DFT results

Crystal & System & Theory & Smallest bonded S–Zn distance [angstrom] & max. S-Zn bond distance [angstrom] \\
\hline
bare zinc-blende ZnS(110) & surface S atom (bonded to 3 Zn; level with the surface's top heavy atom; one of 6 alike) & r²SCAN+rVV10 & 2.25 & 2.31 \\